With HSE06, we obtain for N on O's site with added H near the interface of amorphous HfO2 on amorphous In2O3 (0.6 Å into the amorphous In2O3 from interface 1) (remark: one site in one model; a metastable level; the glass itself may hold the carrier; the passivant doesn't stay bonded at the defect; includes a wider rearrangement of the stack; its depth differs with its charge; this method missed its lab check) a +2/+1 trap level above the valence band edge of amorphous In2O3 of 1.97 eV.